an optimally tuned hybrid with spin-orbit coupling run on Li2ZrTeO6 (R3) finished: theoretical E_g = 5.86 eV; vs experimental value: band gap = 4.06 eV
HSE06 run on monoclinic Ba₂Cu₂HgO₄ (C2/m) finished: theoretical E_g = 2.94 eV
r2SCAN run on trigonal MgBi (P3̄m1) finished: magnetic moment = 0.00 Bohr magnetons per atom
PBEsol run on tetragonal Ti₃Nb₃HgIn (P4mm) finished: ξ_0 (clean limit) = 739 nm, λ⟨ω²⟩ = 167 meV², intrinsic London penetration depth = 65 nm, electron-phonon-coupling-weighted log-average phonon energy = 16.4 meV